DFT results

According to r²SCAN+rVV10, Cs2(OH)At (P21/m) has a formation energy of -1.50 eV atom⁻¹.
According to DFT-r2SCAN, KBe2F5 (C2) has a formation energy of -3.43 eV atom⁻¹.
At the DFT-r2SCAN level, AgScSnSe3 (Cmcm) shows a formation energy of -0.96 eV atom⁻¹.
According to DFT-r2SCAN, AlZr₄Se₈ (F4̄3m) has a formation energy of -1.45 eV atom⁻¹.
According to DFT-r2SCAN, Y₂Pt₆ZnB (R3̄m) has a formation energy of -0.95 eV atom⁻¹.
According to r²SCAN+rVV10, La₂CoNi (R3m) has a formation energy of -0.06 eV atom⁻¹.
According to r²SCAN+rVV10, BaAsSe2F (P-1) has a formation energy of -1.85 eV atom⁻¹.
At the r²SCAN+rVV10 level, ordered AgTe₀.₅Se₀.₅S (Cc) shows a formation energy of -0.08 eV atom⁻¹.
At the DFT-r2SCAN level, Co4Ni3 (Immm) shows a formation energy of 0.00 eV atom⁻¹.
At the DFT-r2SCAN level, MnV₄S₈ (C2/m) shows a formation energy of -1.13 eV atom⁻¹.
At the DFT-r2SCAN level, K₂ZnZr₂F₁₂·6H₂O (P2₁/c) shows a formation energy of -2.31 eV atom⁻¹.
At the DFT-r2SCAN level, Mg₂ZnIn (Pmmm) shows a formation energy of -0.07 eV atom⁻¹.
At the DFT-r2SCAN level, Pd₇Ga (Fm3̄m) shows a formation energy of -0.24 eV atom⁻¹.
At the r²SCAN+rVV10 level, SnNbCl₆ (C2/m) shows a formation energy of -1.39 eV atom⁻¹.
At the DFT-r2SCAN level, RhIrB (Fdd2) shows a formation energy of -0.25 eV atom⁻¹.
At the r²SCAN+rVV10 level, C10H26IKN2O6 (P-1) shows a formation energy of -0.50 eV atom⁻¹.
According to DFT-r2SCAN, Tl2CrPu3O12 (C2/m) has a formation energy of -2.22 eV atom⁻¹.
At the r²SCAN+rVV10 level, Ag2SiTe3 (Imm2) shows a formation energy of -0.04 eV atom⁻¹.
At the DFT-r2SCAN level, AcCuAsH (P3m1) shows a formation energy of -0.96 eV atom⁻¹.
At the r²SCAN+rVV10 level, C₁₂H₈Ag₂N₄ (C2/c) shows a formation energy of 0.07 eV atom⁻¹.
According to r²SCAN+rVV10, Na3Bi (P-3c1) has a formation energy of -0.50 eV atom⁻¹. When Na3Bi (P63/mmc) is measured, the formation enthalpy is -190.5 kJ/mol.
According to DFT-r2SCAN, CaNi₃In₂ (P6/mmm) has a formation energy of -0.19 eV atom⁻¹.
According to DFT-r2SCAN, AcCdPO (P4/nmm) has a formation energy of -1.99 eV atom⁻¹.
At the DFT-r2SCAN level, Zn₆InGa₂ (P4/mmm) shows a formation energy of 0.06 eV atom⁻¹.